Calculated properties

[r2SCAN+rVV10] Hf2NiCu3Al2 (P3m1), (11-20) surface, 6.2 Å film (remark: doubtful: it includes the strain energy of another functional's geometry): E_surf = 2.31 J/m^2
[LDA] Sn6PbGeSi4 (C222): enthalpy of formation = 0.15 eV per atom
[LDA] Pd3Sb2 (Ibam), (010) surface, 10.9 Å film: N(E) within ~0.2 eV of E_F = 0.489 states/eV per atom
[r2SCAN+rVV10] Mg3Zn5Se4Te4 (Pm), I substituting for Te (site 3 of 4), 1 in 8 (remark: doubtful: it includes the strain energy of another functional's geometry): energy of substitution = 1.14 eV
[OFR2] Ta6SbAs8P3 (Cm), middle pair (remark: doubtful: it includes the strain energy of another functional's geometry): E_int of the pair (< 0 for attraction) = -0.108 eV
[PBEsol] V2IrC, (11-20) film, about 7 Å thick (on the ordered crystal's own axes): N(E) within ~0.2 eV of E_F = 0.901 states/eV per atom
[WC] VNbO4(001) slab (I41/a), 10.1 Å thick film: magnetization M = 0.33 Bohr magnetons per atom
[PET-OMat-S+D3(BJ) (machine-learned potential)] MgCdZn4O6 (Pm), Li_Mg defect, substitution level 1/4: energy of substitution = 2.36 eV
[rev-vdW-DF2] Y2Ir2O7 (Fd-3m), In substituting for Ir, 1 in 8: N(E) within ~0.4 eV of E_F = 0.437 states/eV per atom
[PBEsol] Ta3Cr, slab model of the (110) surface, thickness ~9 Å, Mn replacing the outermost Cr atoms: vacuum work function = 4.63 eV
[HSE03] MgPSe3, Si_P defect in a sheet, x_Si = 12.5%: EA = 6.46 eV
[N12] Mg4Cu2Zn (R-3m): volume per atom = 17.2 Å3/atom
[HSE06] Zr2Ti6Si7Ge (Cm), Zr_Ti× defect (site 5 of 5), periodic cell with 32 atoms: N(E) within ~0.4 eV of E_F = 0.260 states/eV per atom
[HSE06] double perovskite Ba2CaReO6 (Fm-3m), Rb_Ba defect, substitution level 1/8: N(E) within ~0.4 eV of E_F = 0.367 states/eV per atom
[HISS] RaGa2Br6, sheet: calculated maximum bandgap in the neighbourhood of the Fermi energy = 4.947 eV, calculated ε(lowest unoccupied) − ε(highest occupied) = 4.947 eV
[OFR2] Zr4C3P (R-3m): N(E) within ~0.2 eV of E_F = 0.165 states/eV per atom
[HSE06] BaIrAlO6 (P312) (remark: doubtful: it includes the strain energy of another functional's geometry): enthalpy of formation = -1.71 eV per atom
[SevenNet-l3i5 (machine-learned potential)] InGa5N5Sb (P3m1), neutral Ga vacancy (site 2 of 5), 36-atom cell, from the pure elements (remark: doubtful: it relaxed to a cell whose proportions differ from the given one's by over 8%): ΔE_f = 0.41 eV
[PBEsol] Ba4Ir2O9 (P-3m1): N(E) within ~0.4 eV of E_F = 0.488 states/eV per atom, electron spin polarization in an energy window around E_F = -5.01 %, maximum local spin moment = 1.010 μ_B
[rev-vdW-DF2] B2NAs (C2), sheet, 1 layer: IP = 5.33 eV
[LDA] C3NH5Br (P-1) (remark: doubtful: it relaxed to a cell whose proportions differ from the given one's by over 8%): hole effective mass m_h* harmonically averaged over directions = 1.657 m_e
[PET-OMat-S (machine-learned potential)] Cs3KNa4Se2Te2 (I4mm): incompressibility = 15 GPa
[r2SCAN+SOC] YAg5 (F-43m), Zn_Ag defect (6-fold site), substitution level 1/20 (remark: doubtful: it includes the strain energy of another functional's geometry): energy of substitution = -0.40 eV
[mBEEF] Ta2Se (P4/nmm): N(E) within ~0.4 eV of E_F = 0.545 states/eV per atom